Task: estimate the r²SCAN+rVV10 result for a Ru (0001)/InP (111)B junction (remark: this method failed a lab check: work of separation).
Answer: work of separation 3.63 J/m²

Q: What does r²SCAN with HSE06 band edges give for Ni3Al on amorphous HfO2 (remark: a learned potential made the glass; doubtful)?
A: The hole barrier is 3.85 eV.

Q: What does r²SCAN+rVV10 give for an AuI (001)/TiO2 (100) [P42/mnm] junction?
A: The work of separation is 0.192 J/m², the shortest distance across is 3.05 Å and the interface dipole is -0.397 eV.

Q: What does r²SCAN+rVV10 give for the 1L-antimonene/VN (100) interface?
A: The unrelaxed work of separation is 0.551 J/m², the spacing is 3.01 Å, the work function of the contact is 3.78 eV and the change of vacuum level on adding the sheet is 0.116 eV.

Task: estimate the r²SCAN+rVV10 result for Cmce Ba2PdF6(100) on Pm-3m SrTiO3(100).
Answer: work of separation 1.48 J/m², shortest distance across 1.97 Å and interface dipole -0.287 eV

Task: estimate the r²SCAN+rVV10 result for SbTe (P-3m1).
Answer: density 6.36 g/cm³, energy above competing phases 2 meV/atom, cohesive energy 2.73 eV/atom and states at Fermi level 0.02 per eV per atom

Task: estimate the r²SCAN+rVV10 result for a LaSb5O12 (10-14)/BaSnF6 (01-12) junction.
Answer: work of separation 0.579 J/m², shortest distance across 2.32 Å and interface dipole 0.149 eV

Task: estimate the r²SCAN+rVV10 result for a Ta (100)/Cu3Ge (001) junction.
Answer: work of separation 3.73 J/m², shortest distance across 2.54 Å and contact potential -0.748 eV